Relaxed structures from a DFT study of F on O's site next to a vacancy of Si in ZrSiO4 (I41/amd)

They can include metastable forms and reference structures, such as a clean host or a free molecule. Learned potentials proposed many of the starting structures, and made any amorphous part.

A periodic cell (FO119Si29Zr30, charge -3), relaxed in r2SCAN:
179
Lattice="-9.9343 3.3114 -8.9818 3.3114 9.9343 8.9818 9.9343 -3.3114 -8.9818" pbc="T T T"
O 0.008 1.214 -16.041
O 1.218 3.318 -14.54
O 1.22 -0.013 -13.896
Zr 3.318 -0.006 -13.471
Si -0.003 3.308 -13.456
F -3.313 1.989 -13.101
O 3.305 2.092 -13.046
O 0.027 2.072 -12.415
O 0.02 4.548 -12.42
Zr -0.001 0.017 -11.973
Si 3.295 3.311 -11.972
O 2.098 -0.012 -11.55
O 2.09 6.633 -11.558
O 4.535 0.002 -11.547
O 2.103 3.313 -10.89
O 4.539 3.31 -10.93
O -4.626 3.298 -10.821
O -2 3.298 -10.822
Si 3.314 -0.007 -10.476
Si 3.305 6.623 -10.483
Zr -6.491 3.31 -10.444
Zr -0.136 3.312 -10.446
O 6.623 -1.209 -10.051
O 0.012 1.189 -10.052
O 6.623 1.224 -10.054
O 0.011 5.43 -10.054
O -3.309 1.165 -9.404
O 3.314 1.212 -9.409
O -3.315 5.45 -9.399
O 3.308 5.408 -9.409
O 3.3 7.836 -9.407
Zr -3.314 3.308 -9.301
Si 6.623 0.009 -8.963
Zr 3.278 3.308 -9.006
Si 0.001 6.635 -8.98
O 5.39 3.353 -8.602
O -7.866 3.3 -8.508
O -5.404 3.308 -8.48
O -1.222 3.31 -8.483
O 1.24 3.309 -8.511
O 1.228 -0.011 -7.905
O 5.387 0.002 -7.921
O 7.859 0.011 -7.921
O -1.212 6.632 -7.902
O 1.22 6.625 -7.904
O 5.398 6.62 -7.911
Zr 3.334 -0.007 -7.474
Si -6.632 3.3 -7.459
Si 0.007 3.309 -7.464
Si 6.611 3.354 -7.534
Zr -3.318 6.58 -7.498
Zr 3.315 6.619 -7.486
O 3.317 2.089 -7.062
O 3.308 4.533 -7.063
O 3.304 8.706 -7.058
O -3.307 2.051 -7.026
O -3.312 4.571 -7.02
O 6.616 2.1 -6.538
O 6.628 -2.09 -6.402
O 0.019 2.088 -6.385
O -6.647 4.526 -6.386
O 0.016 4.53 -6.387
O 6.613 4.548 -6.448
O 0.009 8.715 -6.427
Zr 0.009 -0.001 -5.981
Si -3.311 3.309 -6.024
Si 3.303 3.311 -5.995
Zr -6.635 6.615 -5.984
Zr -0.004 6.618 -5.99
Zr 6.629 6.598 -5.964
Si 3.317 9.928 -5.991
Zr 6.622 0.095 -5.841
O 2.09 -0.002 -5.556
O 4.509 -0.039 -5.566
O 8.735 -0.032 -5.566
O -4.541 6.637 -5.556
O -2.089 6.637 -5.557
O 2.091 6.619 -5.56
O 4.524 6.625 -5.563
O -4.525 3.309 -4.919
O -2.096 3.307 -4.919
O 2.083 3.315 -4.922
O 4.514 3.318 -4.926
O 8.73 3.326 -4.93
O -2.098 9.916 -4.927
O 2.098 9.922 -4.923
Si 3.312 -0.009 -4.474
Zr 6.62 3.175 -4.523
Zr -0.005 3.303 -4.488
Si -3.315 6.628 -4.498
Si 3.311 6.62 -4.489
Zr 0.002 9.928 -4.525
O 6.623 1.269 -4.242
O -0.002 1.212 -4.057
O -0.001 5.396 -4.064
O 6.621 5.413 -4.076
O -6.635 7.84 -4.07
O 0.008 7.828 -4.08
O 6.63 7.849 -4.047
O -3.312 1.218 -3.42
O 3.289 1.23 -3.436
O -3.309 5.403 -3.43
O 3.307 5.402 -3.418
O 9.938 5.403 -3.412
O -3.312 7.843 -3.422
O 3.314 7.839 -3.418
Zr -3.311 3.311 -3.004
Zr 3.324 3.288 -2.999
Zr 9.915 3.296 -2.997
Si 0.004 6.618 -3
Si 6.626 6.609 -2.998
Zr -3.306 9.95 -2.99
O -1.221 3.31 -2.566
O 1.215 3.318 -2.572
O 5.39 3.322 -2.571
O 7.85 3.322 -2.572
O -5.41 9.922 -2.572
O -1.217 9.914 -2.593
O 1.222 9.914 -2.592
O 1.203 -0.007 -1.903
O -1.218 6.617 -1.939
O 1.222 6.619 -1.929
O 5.406 6.623 -1.921
O 7.844 6.624 -1.918
Si 0.002 3.315 -1.496
Si 6.62 3.319 -1.52
Zr -3.319 6.625 -1.514
Zr 3.317 6.618 -1.503
Zr 9.939 6.63 -1.492
Si 0.003 9.921 -1.522
O 3.292 2.115 -1.07
O 3.304 4.544 -1.063
O 9.936 4.549 -1.06
O -3.31 8.711 -1.077
O 3.316 8.697 -1.064
O -3.32 11.129 -1.072
O 0.007 8.69 -0.458
O -0.002 2.098 -0.424
O 0.003 4.539 -0.433
O 6.622 4.548 -0.448
O 6.622 8.707 -0.428
Zr 0.03 0.001 -0.015
Si 3.299 3.32 0.003
Zr -0.003 6.631 -0.006
Zr 6.629 6.611 0
Si -3.312 9.925 0.004
Si 3.32 9.92 0.005
O 2.094 6.624 0.424
O 4.531 6.617 0.425
O 8.721 6.633 0.428
O 11.161 6.635 0.421
O -2.095 6.663 0.386
O 2.081 3.318 1.078
O 4.515 3.32 1.08
O -2.096 9.922 1.076
O 2.105 9.918 1.082
Zr -0.024 3.307 1.508
Si 3.312 6.62 1.495
Si 9.946 6.647 1.5
Zr 0.002 9.972 1.488
O -0.003 5.411 1.915
O 6.621 5.391 1.913
O 0.007 7.848 1.906
O 6.61 7.827 1.918
O 3.305 5.403 2.567
O 3.321 7.837 2.568
O -3.33 12.016 2.603
Si 0.006 6.635 2.983
Si 6.616 6.605 2.987
O -1.214 9.923 3.425
O 1.231 9.917 3.432
O 1.23 6.636 4.051
O 5.397 6.604 4.059
Zr 3.308 6.62 4.491
Si 0.006 9.927 4.493
O 3.318 8.712 4.917
O 6.594 8.689 5.548
Si 3.32 9.928 5.999
O 2.079 9.932 7.05
